First-principles data

ZnTe incorporating 10% CdTe and 10^20 phosphorus atoms per cm³, grown at 650 °C with anion share 0.4 under a hydrogen pressure of 10^−1 bar and subsequently heat-treated at 400 °C
functional: VASP (PBEsol)
remark: in holes, at the solubility limit
log10 doping limit (cm⁻³): 19.60

GaAs, doped with 10^16.4 cm⁻³ Zn, grown at 600 °C with anion share 0.38 and 10^−1 bar of hydrogen, annealed at 400 °C
functional: VASP (PBEsol with hybrid band edges)
remark: in holes, at the solubility limit
log10 doping limit (cm⁻³): 19.23

Ta-doped WSe2 (10^18 cm⁻³) grown at 600 °C with an anion share of 0.1
functional: VASP (PBEsol with hybrid band edges)
remark: in holes, at the solubility limit
log10 doping limit (cm⁻³): 19.91

crystal of GaSb with zinc doping of 10^19.9 per cm³, thermally annealed at 400 °C following 700 °C growth at anion share 0.65 under hydrogen at 10^−1 bar
functional: VASP (PBEsol with hybrid band edges)
remark: in holes, at the solubility limit
log10 doping limit (cm⁻³): 20.38

Nb-doped WS2 (10^19.2 cm⁻³) grown at 700 °C with an anion share of 0.6
functional: VASP (PBEsol with hybrid band edges)
remark: in holes, at the solubility limit
log10 doping limit (cm⁻³): 19.36

MoTe2, doped with 10^18 cm⁻³ P, grown at 650 °C with anion share 0.3
functional: VASP (PBEsol)
remark: in holes, at the solubility limit
log10 doping limit (cm⁻³): 15.37

WS2 incorporating 20% MoS2 and 10^16.8 tantalum atoms per cm³, grown at 1100 °C with anion share 0.6 under a hydrogen pressure of 10^−4 bar and subsequently heat-treated at 675 °C
functional: VASP (PBEsol with hybrid band edges)
remark: hydrogen from H2 or its compound with the anion, whichever gives it the lower chemical potential; in holes, at the solubility limit
log10 doping limit (cm⁻³): 20.58

gallium-doped germanium grown at 550 °C with a dopant concentration of 10^20.3 cm⁻³
functional: HSE (25% exact exchange in Si, 33% in Ge) defect energies with mass action
remark: in holes, at the solubility limit
log10 doping limit (cm⁻³): 20.40

Be-doped BP (10^18.2 cm⁻³) grown at 1100 °C with an anion share of 0.4
functional: VASP (PBEsol)
remark: in holes, at the solubility limit
log10 doping limit (cm⁻³): 19.68

ZnTe, doped with 10^18.35 cm⁻³ As, grown at 950 °C with anion share 0.42
functional: VASP (PBEsol)
remark: in holes, at the solubility limit
log10 doping limit (cm⁻³): 20.27

Si-doped GaSb (10^20.38 cm⁻³) grown at 700 °C with an anion share of 0
functional: our DFT code (r2SCAN)
remark: in holes, at the solubility limit
log10 doping limit (cm⁻³): 20.50

InAs incorporating 47% GaAs and 10^16.1 zinc atoms per cm³, grown at 500 °C with anion share 0.2 under a hydrogen pressure of 10^−1 bar and subsequently heat-treated at 400 °C
functional: VASP (PBEsol)
remark: in holes, at the solubility limit
log10 doping limit (cm⁻³): 19.94

Na-doped SnSe (10^19.35 cm⁻³) grown at 460 °C with an anion share of 1
functional: VASP (PBEsol with hybrid band edges)
remark: in holes, at the solubility limit
log10 doping limit (cm⁻³): 19.95

Ag-doped SnSe (10^18.5 cm⁻³) grown at 360 °C with an anion share of 1
functional: VASP (PBEsol with hybrid band edges)
remark: in holes, at the solubility limit
log10 doping limit (cm⁻³): 18.55

GaSe, doped with 10^17.3 cm⁻³ Cd and 10^19.5 cm⁻³ Te, grown at 750 °C with anion share 1
functional: HSE06 defect and phase energies in mass-action equilibrium
remark: in holes, at the solubility limit
log10 doping limit (cm⁻³): 15.64

Si, doped with 10^20.25 cm⁻³ Ga, grown at 1200 °C with 10^−1 bar of hydrogen, annealed at 300 °C
functional: VASP (PBEsol)
remark: in holes, at the solubility limit
log10 doping limit (cm⁻³): 20.35

SiGe:Ga (35% Ge, N_Ga = 10^19.4 cm⁻³, T_growth = 400 °C)
functional: HSE (25% exact exchange in Si, 33% in Ge) defect energies in mass action
remark: in holes, at the solubility limit
log10 doping limit (cm⁻³): 18.48

CdTe with 50% ZnTe, doped with 10^16.8 cm⁻³ P, grown at 750 °C with anion share 0.15 and 10^0 bar of hydrogen, annealed at 400 °C
functional: HSE (33% exact exchange) defect energies in mass action
remark: in holes, at the solubility limit
log10 doping limit (cm⁻³): 18.66

4H-SiC, doped with 10^20.4 cm⁻³ Al, grown at 2200 °C with anion share 1
functional: VASP (PBEsol with hybrid band edges)
remark: in holes, at the solubility limit
log10 doping limit (cm⁻³): 18.02

SiGe:Ga (47% Ge, N_Ga = 10^20.18 cm⁻³, T_growth = 900 °C)
functional: VASP (PBEsol)
remark: in holes, at the solubility limit
log10 doping limit (cm⁻³): 20.65

P-doped ZnTe (10^17 cm⁻³) grown at 400 °C with an anion share of 0.3
functional: VASP (PBEsol)
remark: in holes, at the solubility limit
log10 doping limit (cm⁻³): 19.13

MoTe2 incorporating 10% MoSe2 and 10^20.2 niobium atoms per cm³, grown at 800 °C with anion share 0.6 under a hydrogen pressure of 10^−0.5 bar and subsequently heat-treated at 650 °C
functional: VASP (PBEsol with hybrid band edges)
remark: in holes, at the solubility limit
log10 doping limit (cm⁻³): 21.06

germanium–silicon containing 45% silicon and 10^16.6 aluminum atoms/cm³, annealed at 300 °C following growth at 600 °C in a hydrogen ambient of 10^−1 bar
functional: VASP (PBEsol with hybrid band edges)
remark: in holes, at the solubility limit
log10 doping limit (cm⁻³): 19.19

10^17 cm⁻³ Mg-doped 4H-SiC from growth at 1700 °C and anion share 1
functional: VASP (PBEsol)
remark: in holes, at the solubility limit
log10 doping limit (cm⁻³): 15.49

crystal of BAs with beryllium doping of 10^18.2 per cm³, thermally annealed at 575 °C following 825 °C growth at anion share 1 under hydrogen at 10^−3.5 bar
functional: VASP (PBEsol)
remark: in holes, at the solubility limit
log10 doping limit (cm⁻³): 19.72

SnO, doped with 10^17.5 cm⁻³ Li, grown at 400 °C with anion share 1
functional: VASP (PBEsol with hybrid band edges)
remark: in holes, at the solubility limit
log10 doping limit (cm⁻³): 18.41

crystal of SnS with lithium doping of 10^19 per cm³, thermally annealed at 275 °C following 400 °C growth at anion share 1 under hydrogen at 10^−2.5 bar
functional: our DFT code (r2SCAN)
remark: hydrogen from H2 or its compound with the anion, whichever gives it the lower chemical potential; in holes, at the solubility limit
log10 doping limit (cm⁻³): 20.37

ZnTe with 5% CdTe, doped with 10^19.35 cm⁻³ P, grown at 1000 °C with anion share 0.2
functional: VASP (PBEsol with hybrid band edges)
remark: in holes, at the solubility limit
log10 doping limit (cm⁻³): 19.33

Be-doped BP (10^17.4 cm⁻³) grown at 1100 °C with an anion share of 1
functional: VASP (PBEsol with hybrid band edges)
remark: in holes, at the solubility limit
log10 doping limit (cm⁻³): 18.03

Nb-doped MoS2 (10^20.3 cm⁻³) grown at 700 °C with an anion share of 0.7
functional: VASP (PBEsol)
remark: in holes, at the solubility limit
log10 doping limit (cm⁻³): 20.64

GaAs doped with beryllium (10^17.3 cm⁻³) and boron (10^19.2 cm⁻³) and annealed at 725 °C following growth at 900 °C in 10^−1 bar of hydrogen with anion share 0.5
functional: VASP (PBEsol)
remark: in holes, at the solubility limit
log10 doping limit (cm⁻³): 20.77

zinc-doped CuInSe2 with a dopant concentration of 10^20.3 cm⁻³, grown at 950 °C with anion and copper shares of 0.8 and 0.8 respectively
functional: VASP (PBEsol)
remark: in holes, at the solubility limit
log10 doping limit (cm⁻³): 20.91